Computed values

Within rev-vdW-DF2, TaNbP2 (space group Imm2) (Imm2 order with 50% unlike pairs) (remark: doubtful: it includes the strain energy of another functional's geometry) is found to have a total energy with respect to the Imm2 configuration with 17% unlike-atom pairs of -0.947 meV per atom.